rev-vdW-DF2 gives GeI₃ in R3̄ a cell volume per atom of 42 A^3/atom.

GFN1-xTB (tight binding) gives intermetallic Rh₇Zn in Fm3̄m a cell volume per atom of 14 A^3/atom.

HSE06 gives InAl₂P₂As in P3m1 a cell volume per atom of 23 A^3/atom.

PBEsol predicts that intermetallic VPtPdCu in F4̄3m has a cell volume per atom of 14 A^3/atom.

SCAN gives intermetallic Pd₅AuBi in P4/mmm a cell volume per atom of 17 A^3/atom.

r2SCAN predicts that AgCuHgGeTe4 in I-4 (+1.6% uniaxial strain along [110]) has a cell volume per atom of 31 A^3/atom.

rev-vdW-DF2 predicts that Si₅C₃Ge₂ in P3m1 has a cell volume per atom of 14 A^3/atom.

PBEsol gives BaSrSnO4 in Cmc21 a cell volume per atom of 16 A^3/atom.

BLYP+D3 predicts that BiSH in P3m1 has a cell volume per atom of 21 A^3/atom.

r2SCAN predicts that intermetallic CoNiGa₂ in P4mm has a cell volume per atom of 12 A^3/atom.

MACE-MPA-0 (machine-learned potential) gives intermetallic CaAuGa₆ in P4/mmm a cell volume per atom of 21 A^3/atom.

r2SCAN+rVV10 gives MgPd5Ga2 in I4/mmm a cell volume per atom of 15 A^3/atom.

PBEsol predicts that vanadium selenide (V₅Se₄) in I4/m has a cell volume per atom of 15 A^3/atom.

HISS gives PtNi3Al4 in Im-3m a cell volume per atom of 12 A^3/atom.

r2SCAN predicts that Hf5Ge3 in P63/mcm (-0.5% biaxial strain in the (0001) plane) has a cell volume per atom of 19 A^3/atom.

BEEF-vdW gives AgAlPbTe4 in I-4 a cell volume per atom of 37 A^3/atom.